| compound | symmetry | system | theory | remark | result |
|---|---|---|---|---|---|
| Pt₃Ni₅(110) surface | P4/mmm, #123 | 3.8 Å thick layer | DFT (PBEsol) | - | surface energy σ 2.44 J/m^2 |
| NbW₃Se₆Te₂ | P3m1, #156 | As substitutional on Te (site 1 of 2), substituted fraction x = 1/6 | vdW-DF2 | - | N(E) within ~0.4 eV of EF 0.428 states/eV per atom |
| Si₃Ge₂Sn(100) surface | I4̄m2, #119 | d_slab = 4.0 Å, hydrogen termination | DFT (PBEsol) | - | E_vac − E_CBM 3.29 eV |
| BaSrNiF₆ | P3m1, #156 | - | HSE06 hybrid DFT | - | calculated band-gap energy 6.47 eV |
| Cs₂PtF₆ | Fm3̄m, #225 | Cu substitutional on Pt, substituted fraction x = 1/4 | PET-OMat-S+D3(BJ) (machine-learned potential) | - | energy of substitution 1.22 eV |
| IrBiSe | P2₁3, #198 | Te substitutional on Bi, substituted fraction x = 1/8 | HSE06 hybrid DFT | doubtful: it includes the strain energy of another functional's geometry | energy of substitution 0.46 eV |
| Mn₂CoAl | F4̄3m, #216 | Zn substitutional on Al, x_Zn = 25% | DFT (PBEsol) | doubtful: the moment doesn't fit the electron count, so bands are partly filled on this k-mesh | net μ_spin per cell 7.24 Bohr magnetons; largest single-site spin moment (m_max) 2.515 Bohr magnetons |
| Ti₂ZrMoC₄ | R3m, #160 | neutral Mo-on-Zr antisite defect, 32-site supercell | HSE06 hybrid DFT | - | N(E) within ~0.4 eV of EF 0.222 states/eV per atom |
| MgScGa(101̄0) surface | P6₃/mmc, #194 | 8.2 Å thick layer | r2SCAN meta-GGA | - | N(E) within ~0.2 eV of EF 0.973 states/eV per atom |
| Co₂AlSi₂ | P3̄m1, #164 | vanadium substitutional on Al, substituted fraction x = 1/6 | r2SCAN meta-GGA | - | lattice parameter a 3.894 Å; c-axis lattice parameter 4.590 Å; average distance from the dopant site to its 6 nearest neighbors 2.335 Å; volumetric strain based on volume per atom 0.157 % |
| ZnSiO₃(010) surface | Pnc2, #30 | 3.6 Å thick layer | r2SCAN+D3(BJ)-ATM | - | surface energy σ 1.34 J/m^2 |
| Pd₁₂Ag₃Cu | P4/mmm, #123 | neutral Ag-on-Pd antisite defect (site 5 of 5), 32-atom cell, μi = μi(pure element) | PET-OMat-S (machine-learned potential) | - | ΔEf -0.04 eV |
| TiFe₄Au | F4̄3m, #216 | Sc substitutional on Ti, substituted fraction x = 1/4 | r2SCAN meta-GGA | doubtful | lattice parameter a 6.879 Å; average distance from the dopant site to its 16 nearest neighbors 2.898 Å; volumetric strain based on volume per atom 1.093 % |
| Ba₂Au₃(101̄1) surface | R3̄m, #166 | 12.2 Å thick layer | rMGGAC | - | workfunction 1.78 eV |
| TaPt2 | Pnma | - | mBEEF | doubtful: it includes the strain energy of another functional's geometry | enthalpy of formation -0.77 eV per atom |
| Ba₂Cu₃BiO₆ | P4/mmm, #123 | - | TM | doubtful: it includes the strain energy of another functional's geometry | enthalpy of formation -1.49 eV per atom |
| CrWN₂ | Cm, #8 | Fe substitutional on Cr, substituted fraction x = 1/8 | SOGGA | - | N(E) within ~0.4 eV of EF 0.471 states/eV per atom; net μ_spin per cell 0.025 Bohr magnetons; largest single-site spin moment (m_max) 2.569 Bohr magnetons |
| Ba₂Nb₁₃ZnO₁₈ | Fmm2, #42 | - | r2SCAN meta-GGA | - | lattice parameter a 8.324 Å; unit-cell edge length b 8.443 Å; c-axis lattice parameter 24.92 Å |
| Co₃Ni₂Ag(112̄0) surface | P6̄m2, #187 | 6.4 Å thick layer | r2SCAN meta-GGA | - | surface energy σ 1.84 J/m^2 |
| MgY₃Ir₂(110) surface | P4/mmm, #123 | 9.8 Å thick layer | HSE06 hybrid DFT | - | N(E) within ~0.2 eV of EF 0.588 states/eV per atom |
| HfZr5Ru4 | P4/mmm | (110) surface, 4.6 Å film | r2SCAN meta-GGA | doubtful | N(E) within ~0.2 eV of EF 0.812 states/eV per atom |
| Sr₃Ti₂AlO₉ | P3̄m1, #164 | neutral vacant O site (next to 2 Ti), 45-atom cell, μi = μi(pure element) | WC | doubtful: it includes the strain energy of another functional's geometry | ΔEf 0.42 eV |
| Ta₃Mo₂ | R3̄m, #166 | Zr substitutional on Ta (next to 7 Mo and 7 Ta), substituted fraction x = 1/21 | r2SCAN meta-GGA | - | energy of substitution 0.65 eV |
| Ca₃Ir₂Ga | R3̄c, #167 | Si substitutional on Ga, substituted fraction x = 1/4 | r2SCAN+SOC | doubtful: it includes the strain energy of another functional's geometry | energy of substitution -0.62 eV |